Computed values

Crystal  System  Method  Remark  Result
dehydrated amorphous SiO2 with strained, exposed Si sites and 1.4 free OH/nm²  O atom (bonded to H and C; accepting an H bond from O, donating an H bond to O) of intact adsorbed acetylacetone (enol), coverage 0.69 per nm²  HSE06 ΔSCF on r2SCAN+rVV10 geometries  its lab check passed, but had no case like this; one small patch, and a learned potential made the glass; the surface is metastable, as it has a lower form; at best metastable, as a reacted form is lower  core-level O 1s binding energy (from the vacuum level of the adsorbate-free surface, calibrated to one measured line) 539.58 eV; core-level O 1s binding-energy shift (relative to the substrate's own line) 1.42 eV
hydroxylated α-Al2O3(0001) surface with 15.3 bridging OH groups per nm²  surface O atom (bonded to 2 Al, and to Hf of the adsorbate; accepting an H bond from O; level with the adsorbate-free surface's top heavy atom) beside the adsorbed product of the step O-H* + Hf(OtBu)4 → O-Hf(OtBu)3* + tBuOH, coverage 0.73 per nm²  HSE06 ΔSCF on r2SCAN+rVV10 geometries  its lab check passed, but had no case like this; the product may have lower forms  core-level O 1s binding energy (from the vacuum level of the adsorbate-free surface, calibrated to one measured line) 533.51 eV; core-level O 1s binding-energy shift (relative to the substrate's own line) -0.65 eV
gaseous bis(1-dimethylamino-2-methyl-2-propoxo)nickel (Ni(dmamp)2)  O atom (bonded to C and Ni; one of 2 alike), isolated molecule  HSE06 ΔSCF on r2SCAN+rVV10 geometries  its lab check passed, but lacked some of these elements  core-level O 1s binding energy (from the vacuum level, calibrated to one measured line) 534.95 eV; core-level O 1s binding-energy shift (relative to O bonded to 2 H in gaseous H2O) -4.95 eV
bare monoclinic HfO2(001)  surface O atom (bonded to 4 Hf; 2.6 Å below the surface's top heavy atom; one of 4 alike)  HSE06 ΔSCF on r2SCAN+rVV10 geometries  its lab check passed, but had no case like this; the surface is metastable, as it has a lower form  core-level O 1s binding energy (from the vacuum level, calibrated to one measured line) 536.14 eV; core-level O 1s binding-energy shift (relative to the substrate's own line) 0.09 eV
amorphous InGaZnO4 with 6.9 OH per nm²  surface O atom (bonded to H and Ga, and to Sn of the adsorbate; 0.8 Å below the adsorbate-free surface's top heavy atom) beside reacted Sn(NMe2)4 (turned into C8H25N4Sn (with H from the slab, on Ga and O)), coverage 0.86 per nm²  HSE06 ΔSCF on r2SCAN+rVV10 geometries  its lab check passed, but had no case like this; one small patch, and a learned potential made the glass; the surface is metastable, as it has a lower form; other products may be lower  core-level O 1s binding energy (from the vacuum level of the adsorbate-free surface, calibrated to one measured line) 537.04 eV; core-level O 1s binding-energy shift (relative to the substrate's own line) 2.50 eV
monoclinic HfO2(010) slab contacted on both sides by TiN(001), with a surplus of 7.5 O atoms nm⁻²  O atom (bonded to 2 Ti at 2.05 to 2.14 Å and 2 Hf at 2.17 to 2.18 Å; 2.1 Å into the monoclinic HfO2(010) from the electrode's outer plane) in a stack  PBEsol ΔSCF on r2SCAN geometries  atoms' shifts narrowly missed their lab check; one small model of the interface; the oxide's binding energies are probably too high  core-level O 1s binding energy (from the Fermi level, calibrated to one measured line) 529.91 eV
amorphous Si2N2O with 1.7 NH2, 3.4 OH and 3.4 NH per nm²  O atom (in C2H4O; bonded to C, and to Si of the surface) of reacted MeCHO (turned into C2H6NO (with NH2 from the slab, on Si)), coverage 0.85 per nm²  HSE06 ΔSCF on r2SCAN+rVV10 geometries  its lab check passed, but had no case like this; one small patch, and a learned potential made the glass; the surface is metastable, as it has a lower form; other products may be lower  core-level O 1s binding energy (from the vacuum level of the adsorbate-free surface, calibrated to one measured line) 537.18 eV; core-level O 1s binding-energy shift (relative to the substrate's own line) 0.86 eV
Ru(0001) with a quarter monolayer of atomic oxygen adsorbed at hcp hollows in a (2×2) arrangement  O atom (bonded to Mo, and to Ru of the surface) of intact adsorbed MoOCl4, coverage 0.99 per nm²  PBEsol ΔSCF on r2SCAN+rVV10 geometries  its lab check passed, but had no case like this; at best metastable, as a reacted form is lower  core-level O 1s binding energy (from the Fermi level, calibrated to one measured line) 530.54 eV